Computed values

formula, space group, system, theory, remark, result
MgAu6, P4/mmm, "neutral vacant magnesium site (Va_{Mg}), 28 atoms/cell", vdW-DF-cx, -, density of states within about 0.4 eV of the Fermi energy 0.264 states/eV per atom
Rh3In, P63/mmc, -, rSCAN, -, density of states within about 0.4 eV of the Fermi energy 0.921 states/eV per atom
Ta9ReSi17, C2, -, SG4, -, density of states within about 0.4 eV of the Fermi energy 0.364 states/eV per atom
Zr3Nb2Sn3, P63/mcm, "neutral Sn vacancy, 32-atom cell", TM, -, density of states within about 0.4 eV of the Fermi energy 0.721 states/eV per atom
TaW2Al, Immm, -, DFT (PBEsol), -, density of states within about 0.4 eV of the Fermi energy 0.923 states/eV per atom; shear modulus (VRH average) 51.69 GPa; E_Hill 144.3 GPa; VRH Poisson's ratio 0.396; vL (polycrystal) 4.455 km s⁻¹; shear sound speed (polycrystalline) 1.851 km s⁻¹
Ta5NbAs3P3, P3m1, "S substituting for P (site 1 of 3), 1 in 9", DFT (PBEsol), -, density of states within about 0.4 eV of the Fermi energy 0.190 states/eV per atom
NbIrCo2, P4/mmm, "neutral vacant niobium site (Va_{Nb}), 32 atoms/cell", HSE06 hybrid DFT, -, density of states within about 0.4 eV of the Fermi energy 0.400 states/eV per atom
CaLaSe2, I41/amd, "neutral lanthanum-on-calcium antisite (La_{Ca}), 32 atoms/cell", r2SCAN meta-GGA, -, density of states within about 0.4 eV of the Fermi energy 0.403 states/eV per atom
Pt7Cu, Fm-3m, "sodium-on-copper substitution (Na_{Cu}), 1-in-4 replacement", r2SCAN meta-GGA, -, density of states within about 0.4 eV of the Fermi energy 1.092 states/eV per atom
Ag3SiTe4, I-42m, "bromine-on-tellurium substitution (Br_{Te}), 1-in-16 replacement", DFT (PBEsol), -, density of states within about 0.4 eV of the Fermi energy 0.424 states/eV per atom
ScZn2Ga, P4/mmm, -, r2SCAN+SOC, -, density of states within about 0.4 eV of the Fermi energy 0.507 states/eV per atom
WAlO4, Cmmm, "zirconium-on-tungsten substitution (Zr_{W}), 1-in-4 replacement", WC, "doubtful: the cells may differ in a second way, such as a distortion that only some of them made, so their differences needn't come from the stated change", density of states within about 0.4 eV of the Fermi energy 0.017 states/eV per atom
C15 TaV2, Fd-3m, "Mg substituting for V, 1 in 16", HSE06 hybrid DFT, -, density of states within about 0.4 eV of the Fermi energy 0.694 states/eV per atom
TaNb2W4Mo, Pmmm, -, HISS, -, density of states within about 0.4 eV of the Fermi energy 0.447 states/eV per atom
Ti3Ir, Immm, -, r2SCAN meta-GGA, -, density of states within about 0.4 eV of the Fermi energy 0.949 states/eV per atom
WSi2C3, P3m1, -, TM, -, density of states within about 0.4 eV of the Fermi energy 0.311 states/eV per atom
MgCu5, R32, "neutral vacant copper site (Va_{Cu}) (next to 10 Cu and 2 Mg), 24 atoms/cell", N12, -, density of states within about 0.4 eV of the Fermi energy 0.313 states/eV per atom
TiAgAl2, P4/mmm, -, SCAN, -, density of states within about 0.4 eV of the Fermi energy 0.462 states/eV per atom
Ti2WCo3AlGe2, Pm, -, optB88-vdW, -, density of states within about 0.4 eV of the Fermi energy 0.847 states/eV per atom; spin polarization near the Fermi level 0.01 %; largest atomic spin magnetic moment 0.219 Bohr magnetons
SrPdGe3, I4mm, "copper-on-palladium substitution (Cu_{Pd}), 1-in-5 replacement", optB86b-vdW, -, density of states within about 0.4 eV of the Fermi energy 0.321 states/eV per atom
C40 tantalum disilicide, P6422, "antimony-on-tantalum substitution (Sb_{Ta}), 16.7% Sb doping", DFT (PBEsol), -, density of states within about 0.4 eV of the Fermi energy 0.273 states/eV per atom
Sc8C4N, R-3m, "phosphorus-on-nitrogen substitution (P_{N}), 1-in-4 replacement", r2SCAN+D3(BJ)-ATM, "doubtful: the average over energy may be far from the value at the Fermi level itself, and can even change the other way", density of states within about 0.4 eV of the Fermi energy 0.485 states/eV per atom
Y2Pd5Si2, P4/mmm, "Zn substituting for Si, 1 in 8", DFT (PBEsol), -, density of states within about 0.4 eV of the Fermi energy 0.377 states/eV per atom
MnFe2Pd4Ni5, P4mm, -, GAM, -, density of states within about 0.4 eV of the Fermi energy 0.753 states/eV per atom; spin polarization near the Fermi level -57.07 %; largest atomic spin magnetic moment 3.769 Bohr magnetons